Simulation summary

Task: estimate the DFT-PBEsol result for orthorhombic PtRh$_{2}$ in Pnma.
Answer: formation energy -0.02 eV per atom

Q: What does DFT-PBEsol give for monoclinic AlZnLa in C2/m?
A: The formation energy is -0.42 eV per atom.

Task: estimate the SevenNet-0 (machine-learned potential) result for Sc3Co2Pd in P4/mmm.
Answer: formation energy -0.58 eV per atom

Task: estimate the DFT-HSE06 result for Li3AgCu2P2S8 in C2.
Answer: formation energy -0.69 eV per atom